Calculated properties

formula & case & method & remark & Rice-Wang change in the work of separation per solute atom (negative if embrittling) (solute on the TaN fracture surface) [eV] \\
\hline
interstitial B at the coincidence interface of IrAl(110) with Ta-terminated WC-type TaN(0001) & one solute atom per 1.14 nm², matched at 9:16 surface cells, rotated by 5.9°, TaN strained by -0.4% and -4.2% & PBEsol & the same calculation in r2SCAN missed its lab check; an idealized interface, with no sites tried inside the TaN; the conductor would break within itself first & 0.54 \\